Simulation summary

clean RuAl(110) slab, surface Ru atom (bonded to 6 Al and 4 Ru, and to C and Co of the adsorbate; level with the adsorbate-free surface's top heavy atom) beside intact adsorbed dicobalt hexacarbonyl tert-butylacetylene, coverage 1.00 per nm² | r2SCAN ΔSCF on r2SCAN+rVV10 geometries (remark: its lab check passed, but had no case like this; partly dissociated, with a bond stretched by over 18%; at best metastable, as a reacted form is lower) | Ru 3d5/2 binding energy shift relative to the substrate peak: 0.30 eV | initial-state contribution to the substrate-referenced ruthenium 3d5/2 binding-energy shift: 0.26 eV | final-state term of ΔEB(Ru 3d5/2) relative to the substrate peak: 0.04 eV